Simulation summary

HISS predicts that Cd2ZnSeS2 (Cmc21) has a volume of 24.2 Å³/atom.